When a Sn atom (bonded to 4 C) of gaseous tetraethyltin (SnEt4) (single molecule in vacuum) is calculated with PBEsol ΔSCF on r2SCAN+rVV10 geometries (remark: its calibration, in a metal, may not carry over), the core-level Sn 3d5/2 binding energy (from the vacuum level, calibrated to one measured line) is 490.71 eV.